Calculated properties

Formula	Space group	Method	Remark	net magnetic moment μ [Bohr magnetons per atom]
La2MgNiO6	R-3	r2SCAN+U	-	0.00
Ca2BiBr	R-3m	r2SCAN+rVV10	-	0.00
CsBaPd4As4	P4/mmm	r2SCAN	-	0.00
Na2(NO2)(NO3)	C2	r2SCAN	-	0.00
CeNiBC	P4/nmm	r2SCAN	the magnetic order is undecided	0.09
HfTi4Te4	I4/m	r2SCAN	-	0.00
Li3SrAlS4	P2_1/m	r2SCAN+rVV10	-	0.00
PtCu	Pm-3m	r2SCAN	-	0.00
potassium tetrasilicate (K2Si4O9)	P-3	r2SCAN	-	0.00
SrGaSnH	P3m1	r2SCAN	-	0.00
IrCu6Ga	Fm-3m	r2SCAN	-	0.00
URh2Cd2	I4/mmm	r2SCAN	the magnetic order is undecided	0.40
Th2COSe	P6_3mc	r2SCAN+rVV10	-	0.00
PrIr4B4	P4_2/n	r2SCAN	4f moments left out	0.00
CdCl2	P4/nmm	HSE06+D3	-	0.00
CsBeBN2	Fmmm	r2SCAN+rVV10	-	0.00
BaPtGe	P2_13	r2SCAN+rVV10	-	0.00
CaYNi4	F-43m	r2SCAN	-	0.05
CeCu2O3	P6_3cm	r2SCAN	-	0.00
Sr3(BO3)As	P6_3/mmc	r2SCAN	-	0.00
DyBi3O6	R-3	r2SCAN	4f moments left out	0.00
CaSiP2	I-42d	r2SCAN	-	0.00
La2Ir3Al3	P4/nmm	r2SCAN	-	0.00
L12 titanium trialuminide	Pm-3m	r2SCAN	-	0.00
Cs2Ru3Ir3P5	I-4m2	r2SCAN+rVV10	-	0.00
CsRuRhP2	I-4m2	r2SCAN+rVV10	-	0.00
lithium boron nitride (Li3BN2)	I4_1/amd	r2SCAN	-	0.00
12R-lead iodide	-	HSE06+D3	-	0.00
NaCl-type thallium iodide	-	r2SCAN	-	0.00
RbLiS	P4/nmm	r2SCAN+rVV10	-	0.00
BaLuInTe4	Pnma	r2SCAN+rVV10	-	0.00
YZrBi	P4/nmm	PBE	-	0.00